gallium antimonide (F-43m), under [100] uniaxial tensile stress / RPBE / true axial stress σ$_{t}$ under 30% tensile strain: 10.0 GPa / true axial stress σ$_{t}$ under 32.5% tensile strain: 9.37 GPa
Ga-Zn-O in the amorphous phase (Ga:Zn at. ratio 5:1), Ga atom (bonded to 5 O; 3.85 Å from the defect) at an O vacancy (charge 0; the missing O was bonded to 3 Ga; nearest metals Ga at 1.5 Å, Ga at 1.6 Å, Ga at 2.2 Å, Ga at 3.1 Å and Zn at 3.5 Å) / r2SCAN (remark: such values missed their lab check; a learned potential made the glass) / ⁷¹Ga quadrupolar coupling constant C_Q: 10.0 MHz / electric field gradient asymmetry parameter: 0.72
zinc-blende cadmium telluride, $\mathrm{Pd_{Cd}}$ / DD-RSH-CAM (remark: spin-orbit coupling matters here, and is left out; less sure for a partly filled d or f shell; a charge may not be stable) / (−/2−) level relative to the valence band maximum: 1.93 eV / (−/2−) level's depth below the conduction band minimum: 0.03 eV
amorphous Si2N2O with 1.7 NH2, 3.4 OH and 3.4 NH per nm², etch step (*N)(*O)2Si(NH2) + HF(g) + NH3(g) → (*O)2SiF(NH2) + *NH + NH3(g) (HF breaking the Si-N back bond, with NH3 as the proton's relay), at the Si that starts bonded to O at 1.63, O at 1.64, N at 1.71 and N at 1.72 Å, whose 1.72 Å bond breaks, 1.18 nm² cell / r2SCAN+rVV10 (remark: this method missed its lab check on barriers; a higher saddle may lie on the way; its edge-sharing tetrahedra may be unusually reactive; one patch of a glass that a learned potential made; one site of one small amorphous model; the surface is metastable, as it has a lower form) / transition-state energy relative to the separated reactants: -0.43 eV / reverse energy barrier ΔE‡ relative to an intermediate: 0.97 eV